Calculated properties

Formula	Case	Theory	Remark	Energetically favoured charge state with EF at the top of the Si0.75Ge0.25 valence band [e]	q (EF at Si0.75Ge0.25 CBM) [e]
interstitial H near the interface of SiO2 on relaxed Si0.75Ge0.25(001)	5.8 Å into the amorphous SiO2 from interface 2, bonded to 1 O at charge +1, bonded to 1 Si at charge -1	TASK	one site in one model; shallow levels aren't counted; its depth differs with its charge	1	-1